Formula & Space group & Theory & Shortest distance from Ge to its first shell of neighbours [Å] & Longest distance from Ge to its first shell of neighbours [Å] \\
\hline
ordered RuGe$_{0.5}$Si$_{0.5}$ & P2$_{1}$, monoclinic & DFT (PBE) & 2.451 & 3.033 \\
ordered PtGe$_{0.125}$Si$_{0.875}$ & Cm, monoclinic & DFT (PBE) & 2.529 & 2.937 \\
GeSi2 & Cm & DFT (PBE) & 2.410 & 2.484 \\
Zr$_{4}$GeSb$_{7}$ & Pm, monoclinic & r2SCAN meta-GGA & 2.794 & 3.080 \\